Simulation summary

At the PBE level, Ni3Cu3Al2 in R-3m shows a heat of formation of -0.28 eV atom⁻¹.
According to r2SCAN, InAuAlAs$_{3}$ in Cm has a heat of formation of -0.16 eV atom⁻¹.
According to r2SCAN, AgBiSe$_{2}$ in P3m1 (remark: doubtful: it includes the strain energy of another functional's geometry) has a heat of formation of -0.17 eV atom⁻¹. When AgBiSe2 (P-3m1) is measured, the formation enthalpy is -94.1 kJ/mol (298 K, EMF).
At the rev-vdW-DF2 level, Ga$_{2}$BiI in P$\bar{6}$m2 shows a heat of formation of -0.11 eV atom⁻¹.
According to PET-OMAD-S (machine-learned potential), HfCl$_{3}$ in P6$_{3}$/mcm (remark: doubtful: it includes the strain energy of another functional's geometry) has a heat of formation of -1.75 eV atom⁻¹. In the lab, HfCl3 (phase not stated) shows a formation enthalpy of -778 kJ/mol.
At the SevenNet-0+D3(BJ) (machine-learned potential) level, cubic perovskite LaInO$_{3}$ shows a heat of formation of -2.32 eV atom⁻¹.
At the rev-vdW-DF2 level, TaMoSe$_{3}$Te in P3m1 shows a heat of formation of -0.60 eV atom⁻¹.
At the PET-OMat-S (machine-learned potential) level, BaZrSe3 in P63/mmc shows a heat of formation of -1.60 eV atom⁻¹.